(011)-oriented Mg4NiPb surface (Immm, No. 71), spin-paired calculation / r²SCAN / work function: 3.7 eV